With DFT-r2SCAN, we obtain for a neutral Cu vacancy in Sr3Au4Cu2 (C2/m) (27-atom cell) a mean outward NN displacement Δr around the defect of 0.037 Å and a max. displacement of host atoms of 0.044 Å.

With DFT-r2SCAN, we obtain for a neutral Se vacancy (site 1 of 2) in HgZn2SeTe2 (P1) (24-atom cell) a mean outward NN displacement Δr around the defect of -0.279 Å and a max. displacement of host atoms of 2.551 Å.

Calculations on a neutral P-on-Ga antisite defect (PGa) (site 1 of 3) in ordered Ga$_{0.6}$Al$_{0.4}$P$_{0.8}$Sb$_{0.2}$ (#44) (supercell of 50 atoms) with DFT-HSE06 yield a mean outward NN displacement Δr around the defect of 0.019 Å and a max. displacement of host atoms of 0.174 Å.

With r2SCAN+D3(BJ), we obtain for a neutral In vacancy (5-fold site) in In2Ga2S3Se3 (Cm) (30-atom cell) a mean outward NN displacement Δr around the defect of -0.426 Å and a max. displacement of host atoms of 2.401 Å.

Calculations on a neutral Al-on-In antisite defect (AlIn) (site 2 of 2) in InAl$_{2}$As$_{3}$ (#1) (supercell of 24 atoms) with DFT-r2SCAN yield a mean outward NN displacement Δr around the defect of -0.125 Å and a max. displacement of host atoms of 0.141 Å.

With DFT-r2SCAN, we obtain for a neutral C vacancy ($\mathrm{Vac_{C}}$) (next to 6 V) in VNbCSn (#164) (supercell of 32 atoms) a mean outward NN displacement Δr around the defect of -0.056 Å and a max. displacement of host atoms of 0.057 Å.

With DFT-r2SCAN, we obtain for a neutral Mg vacancy (VMg) in MgPt$_{2}$In (#139) (supercell of 32 atoms) a mean outward NN displacement Δr around the defect of -0.029 Å and a max. displacement of host atoms of 0.163 Å.

With DFT-r2SCAN, we obtain for neutral antisite titanium on the gold sublattice (Ti_Au) in AuInN2Ti4 (P-6m2) (32 atoms/cell) a mean outward NN displacement Δr around the defect of 0.008 Å and a max. displacement of host atoms of 0.049 Å.

With DFT-r2SCAN, we obtain for a neutral In vacancy (VIn) (site 2 of 6) in In$_{6}$GaSb$_{7}$ (#1) (supercell of 28 atoms) a mean outward NN displacement Δr around the defect of -0.341 Å and a max. displacement of host atoms of 0.442 Å.

With DFT-PBEsol, we obtain for a neutral Cu-on-Sb antisite defect (CuSb) (8-fold site) in DyCuSb$_{2}$ (#129) (supercell of 32 atoms) a mean outward NN displacement Δr around the defect of -0.084 Å and a max. displacement of host atoms of 0.217 Å.

Calculations on a neutral Se vacancy (VSe) (site 1 of 3) in ordered HfSnS$_{2.5}$Se$_{1.5}$ (#6) (supercell of 24 atoms) with r2SCAN+D3(BJ) yield a mean outward NN displacement Δr around the defect of 0.005 Å and a max. displacement of host atoms of 0.631 Å.

Calculations on a neutral Zn vacancy (4-fold site) in Sr2Au4Zn3Ga (P-4m2) (30-atom cell) with DFT-r2SCAN yield a mean outward NN displacement Δr around the defect of -0.001 Å and a max. displacement of host atoms of 0.105 Å.

Calculations on a neutral Ta vacancy (VTa) in Ta$_{2}$NbMoCo$_{12}$ (#5) (supercell of 32 atoms) with DFT-PBEsol yield a mean outward NN displacement Δr around the defect of -0.085 Å and a max. displacement of host atoms of 0.135 Å.

With DFT-HSE06, we obtain for a neutral N-on-P antisite defect (NP) (next to 4 Ga) in Ga$_{3}$Al$_{2}$N$_{2}$P$_{3}$ (#119) (supercell of 50 atoms) a mean outward NN displacement Δr around the defect of -0.293 Å and a max. displacement of host atoms of 0.341 Å.

With DFT-r2SCAN, we obtain for a neutral In vacancy (VIn) (site 4 of 6) in In$_{3}$N$_{2}$As (#8) (supercell of 36 atoms) a mean outward NN displacement Δr around the defect of 0.325 Å and a max. displacement of host atoms of 0.375 Å.

Calculations on a neutral vanadium vacancy ($\mathrm{Vac_{V}}$) (site 1 of 2) in HfV$_{3}$C$_{4}$ (#166) (supercell of 32 atoms) with DFT-r2SCAN yield a mean outward NN displacement Δr around the defect of 0.051 Å and a max. displacement of host atoms of 0.070 Å.

With DFT-r2SCAN, we obtain for a neutral Se vacancy ($\mathrm{Vac_{Se}}$) (next to 2 V) in CsVSe$_{3}$ (#20) (supercell of 40 atoms) a mean outward NN displacement Δr around the defect of 0.378 Å and a max. displacement of host atoms of 0.538 Å.

Calculations on a neutral Ca-on-Cd antisite defect (CaCd) in Cs$_{2}$CaCd$_{2}$O$_{4}$ (#12) (supercell of 27 atoms) with DFT-HSE06 yield a mean outward NN displacement Δr around the defect of 0.025 Å and a max. displacement of host atoms of 0.090 Å.

With DFT-r2SCAN, we obtain for a neutral Ta-on-Mo antisite defect (TaMo) in Ta$_{2}$MoN$_{3}$ (#189) (supercell of 36 atoms) a mean outward NN displacement Δr around the defect of 0.019 Å and a max. displacement of host atoms of 0.254 Å.

With r2SCAN+D3(BJ), we obtain for a neutral Te-on-Se antisite defect (TeSe) (site 1 of 3) in ordered NbSe$_{1.5}$Te$_{0.5}$ (#187) (supercell of 36 atoms) a mean outward NN displacement Δr around the defect of 0.080 Å and a max. displacement of host atoms of 0.091 Å.

Calculations on a neutral In vacancy (site 2 of 2) in ScInAlN3 (P2/m) (48-atom cell) with DFT-r2SCAN yield a mean outward NN displacement Δr around the defect of 0.082 Å and a max. displacement of host atoms of 0.136 Å.

Calculations on a neutral S vacancy (VS) in CuSn$_{2}$SeS$_{3}$ (#166) (supercell of 28 atoms) with DFT-r2SCAN (remark: doubtful: a label or description may not fit the structure that was computed) yield a mean outward NN displacement Δr around the defect of 0.496 Å.

Calculations on a neutral O vacancy (VO) in KLi$_{6}$BiO$_{6}$ (#166) (supercell of 28 atoms) with DFT-r2SCAN yield a mean outward NN displacement Δr around the defect of 0.177 Å and a max. displacement of host atoms of 0.321 Å.

Calculations on a neutral Hg vacancy (VHg) (site 2 of 6) in Hg$_{6}$SSe$_{5}$ (#8) (supercell of 24 atoms) with DFT-PBEsol yield a mean outward NN displacement Δr around the defect of -0.216 Å and a max. displacement of host atoms of 0.234 Å.

With DFT-PBEsol, we obtain for a neutral Np-on-Al antisite defect (NpAl) in NpAl$_{3}$ (#221) (supercell of 32 atoms) a mean outward NN displacement Δr around the defect of -0.034 Å and a max. displacement of host atoms of 0.366 Å.

Calculations on a neutral Ti-on-Sr antisite defect (TiSr) in SrTiF$_{5}$ (#15) (supercell of 28 atoms) with DFT-r2SCAN yield a mean outward NN displacement Δr around the defect of -0.177 Å and a max. displacement of host atoms of 0.385 Å.

With DFT-r2SCAN, we obtain for a neutral Ga-on-Al antisite defect (GaAl) (site 3 of 3) in InGa$_{2}$Al$_{3}$Sb$_{6}$ (#6) (supercell of 48 atoms) a mean outward NN displacement Δr around the defect of -0.010 Å and a max. displacement of host atoms of 0.012 Å.

Calculations on a neutral Ga vacancy (VGa) (next to 2 As and 2 Sb) in In$_{3}$Ga$_{3}$AsSb$_{5}$ (#8) (supercell of 36 atoms) with DFT-r2SCAN yield a mean outward NN displacement Δr around the defect of -0.170 Å and a max. displacement of host atoms of 0.548 Å.

With DFT-r2SCAN, we obtain for a neutral Sb-on-As antisite defect (SbAs) in ordered ScAs$_{0.25}$Sb$_{0.75}$ (#65) (supercell of 32 atoms) a mean outward NN displacement Δr around the defect of 0.109 Å and a max. displacement of host atoms of 0.115 Å.

With DFT-HSE06, we obtain for a neutral Se-on-Pb antisite (next to 2 S and 4 Te) in Pb5SSe2Te2 (Immm) (30-atom cell) (remark: doubtful: a reported test of magnetic order or of stability may not show what is said of it) a mean outward NN displacement Δr around the defect of -0.104 Å and a max. displacement of host atoms of 0.405 Å.

Calculations on a neutral Mn-on-Zr antisite defect (MnZr) (site 1 of 2) in Zr$_{2}$TiMnS$_{6}$ (#146) (supercell of 30 atoms) with DFT-PBEsol yield a mean outward NN displacement Δr around the defect of -0.081 Å and a max. displacement of host atoms of 0.126 Å.

Calculations on a neutral Sn vacancy (VSn) (4-fold site) in ordered BaMg$_{2}$Sn$_{1.5}$Ge$_{0.5}$ (#115) (supercell of 30 atoms) with DFT-r2SCAN yield a mean outward NN displacement Δr around the defect of -0.222 Å and a max. displacement of host atoms of 0.236 Å.